Y2Zr2O7 [Fd-3m] by LAK (remark: doubtful: it includes the strain energy of another functional's geometry) → heat of formation -3.86 eV per atom; vs experiment: Y2Zr2O7 (Fm-3m): formation enthalpy = -985.18 kcal/mol (298 K)
Li₇Mg [P-6m2, No. 187], neutral hydrogen interstitial (Hᵢ), 48-atom cell, Mg-rich by PBEsol → E_form -0.51 eV